DFT results

r2SCAN+rVV10 predicts that AlCH in P4/nmm, no. 129 has a formation energy of -0.10 eV per atom.
r2SCAN+rVV10 gives NbSe2I2 in P-1, no. 2 an electron effective mass of 1.20 electron masses.
GGA-PBEsol gives ThIr3P in I4mm, no. 107 a volume of 17.0 Å³ per atom.
r2SCAN, for the best-conducting or the mean polarisation gives LiMg2Pt3Sb3 in Imm2, no. 44 an energy of the lowest plasmon for the best-conducting or the mean polarisation of 2.46 eV.
r2SCAN+rVV10 predicts that Li3AlF6 in R-3c, no. 167 has a magnetic moment of 0.00 μB per atom.
HSE gives BeIBr in Cmmm, no. 65 a theoretical least direct gap of 5.05 eV.
r2SCAN+D4 predicts that Hg4ZrCl5 in Cmmm, no. 65 has a volume of 30.1 Å³ per atom.
r²SCAN predicts that CsGaO2 in C2/c, no. 15 has a density of 4.51 g/cm³, an energy above competing phases of 89 meV/atom and a cohesive energy of 4.21 eV/atom.
r²SCAN gives Li7BiO6 in R3 a magnetic moment of 0.00 μB per atom.
r²SCAN predicts that NaLi4Sb in P-3m1, no. 164 (nonmagnetic calculation) has a volume of 20.4 Å³ per atom.
r²SCAN gives Ba5Au2O8 in I4/mmm, no. 139 a hole mass in the heaviest direction of 2.41 mₑ, a holes' distance to the next band at their edge of 0.02 eV, an electrons' least distance to the next band, among the states near their edge of 0.82 eV, a holes' least distance to the next band, among the states near their edge of 0.01 eV, a distance from the electrons' edge to the other spin's of 0.00 eV and a distance from the holes' edge to the other spin's of 0.00 eV.
r2SCAN+rVV10 predicts that BaSi2Se5 in Pnma has a volume of 26.4 Å³ per atom.
HSE predicts that CsNa2HSe2 in I4mm, no. 107 has a theoretical least direct gap of 3.18 eV.
r2SCAN, static, by perturbation theory predicts that greenockite (CdS) has a powder-averaged static d of 7.70 pm/V and a largest static d for like polarisations of 14.04 pm/V.
r2SCAN+rVV10 predicts that La2IrI in R-3m, no. 166 has a volume of 31.7 Å³ per atom.
r²SCAN gives Zr3N in P6_3/mmc, no. 194 a density of 6.57 g/cm³, a cohesive energy of 6.43 eV/atom and a states at Fermi level of 0.87 per eV per atom.
phonons alone in PBEsol, at 300 K gives BaBi3 in Pm-3m a mean free path of electrons at 300 K of 3.3 nm.
a learned potential, Reuss's bound at 300 K, on a structure that the potential relaxed and DFT didn't predicts that La2Rh3Ge4 in Cmcm, no. 63 has a Reuss bulk modulus at 300 K by a learned potential of 123.5 GPa.
an independent-particle absorption spectrum (r2SCAN+rVV10, shifted to HSE06's gap) predicts that CsBrCl4 in P-1, no. 2 has a birefringence at 589 nm of 0.676, a refractive index at 589 nm of 2.06 and a theoretical height of the onset of absorption above the band gap of 0.26 eV.
r2SCAN+rVV10 predicts that Y2CoRuI in P6_3mc, no. 186 has a density of 6.41 g/cm³, an energy above competing phases of 11 meV/atom, a cohesive energy of 5.00 eV/atom and a states at Fermi level of 0.42 per eV per atom.
HSE gives TiO2 in Pmmn, no. 59 a theoretical least direct gap of 4.69 eV. When TiO2 (anatase, I41/amd) is measured, the smallest direct gap is 3.5 eV.
phonons alone in r2SCAN, at 300 K predicts that ZrSb in P6_3/mmc, no. 194 has a mean free path of electrons at 300 K in r2SCAN of 4.7 nm.
r²SCAN predicts that LuTaN2 in P-6m2, no. 187 has a density of 13.82 g/cm³, a cohesive energy of 7.12 eV/atom and a states at Fermi level of 0.063 per eV per atom.
r²SCAN gives BaAu3Ge in P4mm, no. 99 a density of 11.28 g/cm³, an energy above competing phases of 25 meV/atom, a cohesive energy of 3.79 eV/atom and a states at Fermi level of 0.38 per eV per atom.